Computed values

## Ba₂CuTeO₆ [#139]
r2SCAN results
mean local plus induced spin moment per Cu atom: 0.92 μ_B

## PbV2Cl6 [P-31m]
r2SCAN+U+rVV10 results
mean local plus induced spin moment per V atom: 3 μ_B

## RbPtTeO₆ [#149]
r2SCAN results
mean local plus induced spin moment per Pt atom: 1 μ_B

## BaCoO₂Br [#63]
r2SCAN results
mean local plus induced spin moment per Co atom: 1.89 μ_B

## SrCoO3 [C2/c]
r2SCAN+U results
mean local plus induced spin moment per Co atom: 1 μ_B

## CuNiO₂ (copper nickel oxide) [#194]
r2SCAN results
mean local plus induced spin moment per Ni atom: 1 μ_B

## TcBr₄ (technetium bromide) [#61]
r2SCAN+rVV10 results
mean local plus induced spin moment per Tc atom: 3 μ_B

## BaMo₂F₈ (barium molybdenum fluoride) [#71]
r2SCAN+U results
mean local plus induced spin moment per Mo atom: 3 μ_B

## Ca₂MnHfO₆ (calcium manganese hafnium oxide) [#14]
r2SCAN+U results
mean local plus induced spin moment per Mn atom: 3 μ_B

## RbCoTiS₃ (rubidium cobalt titanium sulfide) [#11]
r2SCAN results
remark: With all its spins parallel, the crystal lies 25 meV per spin above this order in r2SCAN, which is far less than in the model. So its spins don't follow the model, and none of these values can be relied on
mean local plus induced spin moment per Co atom: 1.71 μ_B

## Sr₂Eu(PO₄)₂ [#166]
r2SCAN+U results
mean local plus induced spin moment per Eu atom: 6.99 μ_B

## HfTiZnIn [P4mm]
r2SCAN results
mean local plus induced spin moment per Ti atom: 1.22 μ_B